formula, case, functional, remark, result
amorphous Al₂O₃ with 7.2×10¹⁴ OH/cm², "reaction O-H* + GaCl3 → O-GaCl2* + HCl at a full inhibitor layer of aniline (bound by aniline + OH* → C6H6N* + H2O; 4.5 per nm²), less one molecule per cell,, at a gas pressure of 10 Pa, in a 1.11 nm² simulation cell", transition-state theory on ωB97M-V//r2SCAN+rVV10, not checked against measurements; one patch of a glass that a learned potential made; the slab has a lower form; with estimated vibrations, "log10 of the net rate per site in s⁻¹, ignoring competing reactions (150 °C) 3.3; log10 of the net rate per site in s⁻¹, ignoring competing reactions (250 °C) 3.3; log10 of the net rate per site in s⁻¹, ignoring competing reactions (350 °C) 2.6"
pristine Ru(0001), "reaction Ru(acac)3 → Ru(acac)2* + acac* (Ru(acac)3 = tris(acetylacetonato)ruthenium) at a full inhibitor layer of (dimethylamino)trimethylsilane (bound by SiMe3(NMe2) → SiC5H14N* + ½ H2; 1.9 per nm²), at a gas pressure of 10 Pa, in a 1.57 nm² simulation cell", transition-state theory on optB88-vdW//r2SCAN+rVV10, "not checked against measurements; from a constrained structure, not a true saddle; the final products' energy is unknown; the inhibitors move aside, over an unknown barrier; with estimated vibrations", "log10 of the net rate per site in s⁻¹, ignoring competing reactions (150 °C) -39.0; log10 of the net rate per site in s⁻¹, ignoring competing reactions (250 °C) -33.0; log10 of the net rate per site in s⁻¹, ignoring competing reactions (350 °C) -28.8"
amorphous SiO₂ with 4.1×10¹⁴ OH/cm², "reaction O-H* + RuCpEt(CO)2 → O-RuEt(CO)2* + CpH (RuCpEt(CO)2 = dicarbonyl(cyclopentadienyl)(ethyl)ruthenium) at a full inhibitor layer of bis(dimethylamino)dimethylsilane (bound by SiMe2(NMe2)2 + H* → SiC4H12N* + C2H7N; 2.1 per nm²), at a gas pressure of 10 Pa, in a 1.45 nm² simulation cell", transition-state theory on optB88-vdW//r2SCAN+rVV10, not checked against measurements; an unconfirmed saddle; one patch of a glass that a learned potential made; the separated products may be too high; the slab has a lower form; with estimated vibrations, "log10 of the net rate per site in s⁻¹, ignoring competing reactions (150 °C) -17.5; log10 of the net rate per site in s⁻¹, ignoring competing reactions (250 °C) -14.6; log10 of the net rate per site in s⁻¹, ignoring competing reactions (350 °C) -12.5"
amorphous HfO₂ with 6.7×10¹⁴ OH/cm², "reaction O-H* + HfCp(NMe2)3 → O-Hf(C5H5)(NMe2)2* + HNMe2 (HfCp(NMe2)3 = (cyclopentadienyl)tris(dimethylamido)hafnium) at a full inhibitor layer of trimethoxy(phenyl)silane (bound by SiPh(OMe)3 + H* → SiC8H11O2* + CH4O; 2.5 per nm²), at a gas pressure of 10 Pa, in a 1.19 nm² simulation cell", transition-state theory on r2SCAN+rVV10, "not checked against measurements; a structure isn't fully relaxed; from a constrained structure, not a true saddle; one patch of a glass that a learned potential made; the final products' energy is unknown; with estimated vibrations", "log10 of the net rate per site in s⁻¹, ignoring competing reactions (150 °C) -67.9; log10 of the net rate per site in s⁻¹, ignoring competing reactions (250 °C) -56.3; log10 of the net rate per site in s⁻¹, ignoring competing reactions (350 °C) -48.4"
TiN(100) (clean surface), "reaction MoO2Cl2 → MoO2Cl* + Cl* at a full inhibitor layer of 1,3-diisopropylimidazol-2-ylidene (bound by IiPr → C9H15N2* + ½ H2; 1.7 per nm²), at a gas pressure of 10 Pa, in a 1.78 nm² simulation cell", transition-state theory on optB88-vdW//r2SCAN+rVV10, "not checked against measurements; from a constrained structure, not a true saddle; its electronic state is in doubt; the product can fall back, so it assumes a further step that takes 1 s; with estimated vibrations", "log10 of the net rate per site in s⁻¹, ignoring competing reactions (250 °C) -3.6; log10 of the net rate per site in s⁻¹, ignoring competing reactions (400 °C) -2.6; log10 of the net rate per site in s⁻¹, ignoring competing reactions (550 °C) -1.9"
pristine W(110), "reaction Hf(NMe2)4 → Hf(NMe2)3* + NMe2* (Hf(NMe2)4 = tetrakis(dimethylamido)hafnium) at a full inhibitor layer of phenol (bound by phenol → C6H5O* + ½ H2; 2.7 per nm²), at a gas pressure of 10 Pa, in a 1.48 nm² simulation cell", transition-state theory on r2SCAN+rVV10, "not checked against measurements; the product can fall back, so it assumes a further step that takes 1 s; with estimated vibrations", "log10 of the net rate per site in s⁻¹, ignoring competing reactions (150 °C) -10.2; log10 of the net rate per site in s⁻¹, ignoring competing reactions (250 °C) -11.9; log10 of the net rate per site in s⁻¹, ignoring competing reactions (350 °C) -13.1"
bare Cu(111), "reaction Ru(EtCp)(dmpd) → C14H19Ru* + H* (by C-H scission; Ru(EtCp)(dmpd) = (2,4-dimethylpentadienyl)(ethylcyclopentadienyl)ruthenium) at a full inhibitor layer of butanethiol (bound by BuSH → C4H9S* + ½ H2; 6.1 per nm²), less one molecule per cell,, 1.48 nm² cell, gas at 10 Pa", transition-state theory on r2SCAN+rVV10, "not checked against measurements; a product has no bond to the surface, and might desorb; an unconfirmed saddle; with estimated vibrations", "log10 of the net rate per site in s⁻¹, ignoring competing reactions (150 °C) -31.0; log10 of the net rate per site in s⁻¹, ignoring competing reactions (250 °C) -25.3; log10 of the net rate per site in s⁻¹, ignoring competing reactions (350 °C) -21.3"